DFT results

HfCo2Si2 (space group Pbcm, no. 57)
functional: r2SCAN meta-GGA
ρ_calc: 9.16 g/cc
decomposition energy (negative if stable): 85 meV atom⁻¹
cohesive energy of the solid: 5.63 eV/atom
DOS(EF): 0.53 per eV per atom